First-principles data

V_Cu⁰ in TaIr2Cu (space group #139) (vs. pure elements, 32 atoms/cell) was studied in DFT-PBEsol, where its ΔEf equals 1.7 eV.

N_i⁰ in Nb7Mo5 (space group #65) (Mo-rich case, periodic cell with 24 atoms) was studied in DFT (r2SCAN), where its ΔEf equals -1.9 eV.

C_i⁰ in RhCu7 (space group #225) (Rh-rich case, periodic cell with 32 atoms) was studied in DFT (r2SCAN), where its ΔEf equals 1.6 eV.

A neutral Al vacancy (site 2 of 6) in Ru3CuAl6 (space group Amm2) (30-atom cell, from the pure elements) was studied in DFT-PBEsol, where its ΔEf equals 1.7 eV.

Within DFT (r2SCAN), a neutral Zr vacancy (next to 6 N) in Zr8In2C3N3 (space group P-3m1) (48-atom cell, from the pure elements) is found to have a ΔEf of 3.6 eV.

Within GAM, Nb_Hf⁰ (next to 2 C and 4 N) in Hf2Nb2CN3 (space group #123) (vs. pure elements, 32 atoms/cell) (remark: doubtful: it includes the strain energy of another functional's geometry) is found to have a ΔEf of 1.0 eV.

Within rMS-RPBEl, O_i⁰ in Sr3IrN3 (space group #176) (vs. pure elements, 28 atoms/cell) (remark: doubtful: it includes the strain energy of another functional's geometry) is found to have a ΔEf of -3.9 eV.

Within DFT-PBEsol, a neutral C vacancy in Zr4InC2Se (space group P-6m2) (32-atom cell, from the pure elements) is found to have a ΔEf of 3.3 eV.